Computed values

DFT-r2SCAN gives a Zn atom (bonded to 3 O; to 4 O without the defect; 2.70 Å from the defect) at an O vacancy holding one H (charge +1; as H on metal; the missing O was bonded to 2 Ga and 1 Zn; nearest metals Ga at 1.8 Å, Ga at 2.1 Å, Zn at 2.7 Å, In at 3.6 Å and In at 3.9 Å) in InGaZnO4 in a low-density amorphous state at 5.24 g/cm³ (remark: such values missed their lab check; a learned potential made the glass) a ⁶⁷Zn C_Q of 53.5 MHz and an electric-field-gradient (EFG) asymmetry η of 0.25.